- Rb₂LiScF₆:Cr³⁺ under a pressure of 1 GPa: VASP and PySCF (embedded CASSCF) Franck–Condon excitation energy of the ⁴T_2 state 1.749 eV, Stokes shift (4T2) 0.342 eV, emitted photon energy 1.408 eV